Calculated properties

At the r2SCAN and r2SCAN+rVV10 level, Ga₂SeTe₂ (Cc) (remark: signs depend on the cell's orientation) shows an electronic EO coefficient r33^el of 6.20 pm/V, an electronic EO coefficient r11^el of 2.73 pm/V, an electronic EO coefficient r13^el of -2.35 pm/V, an electronic EO coefficient r51^el of -2.13 pm/V, an electronic EO coefficient r53^el of 1.76 pm/V and an electronic EO coefficient r31^el of 1.66 pm/V.
At the HSE06 + spin-orbit coupling level, conduction electrons in InS (indium monosulfide) (R3m) shows a Seebeck coefficient at 600 K and a carrier concentration of 1e+18 cm⁻³ of -369 μV K⁻¹, a Seebeck coefficient at 600 K and a carrier concentration of 1e+19 cm⁻³ of -184 μV K⁻¹ and a Seebeck coefficient at 600 K and a carrier concentration of 1e+20 cm⁻³ of -68 μV K⁻¹.
At the DFT (r2SCAN) level, Ag₃FS (R3) shows a highest linear electro-optical (Pockels) coefficient of 4.64 pm/V, a (n³r)_max of 76.9 pm/V and a largest electro-optic n³r normalised to the permittivity along the field of 7.31 pm/V.
At the r2SCAN+U level, MnSO4 (Cmcm) (at 600 K) shows a κph ∥ a of 2.6 W m-1 K-1, a lattice thermal conductivity along the b axis of 1.7 W m-1 K-1 and a κ_lat (c axis) of 2.0 W m-1 K-1.